crystal & case & functional & remark & ΔrE for separately adsorbed species [eV] \\
\hline
the reaction MoCl4* + Al* → MoCl3* + AlCl* on Mo(111) & - & RPBE//rev-vdW-DF2 & this method puts whole depositions too far uphill & -2.03 \\
N2H4(ads) → 2 NH2(ads) on Ru(0001) with 11.8 preadsorbed O atoms per nm² & in-plane cell area 1.02 nm² & rev-vdW-DF2 & not checked against measurements & -0.85 \\